Calculated properties

| Formula | Space group | Functional | Result |
|---|---|---|---|
| trigonal PbNa2S2 | P-3m1 | r2SCAN+rVV10 | net magnetic moment μ 0.00 μB per atom |
| rhombohedral AuNaI2 | R-3m | r2SCAN, on the structure from HSE06, of the electrons alone, at long wavelengths | r2SCAN refractive index 1.783; r²SCAN-calculated refractive index anisotropy Δn 0.452 |